Computed values

Task: estimate the HSE06 hybrid DFT result for Ge on In's site in InAl7N8 [Cm] (an ordered alloy) (remark: this method missed its lab check).
Answer: highest stable charge state 1 e and minimum stable charge state 0.00 e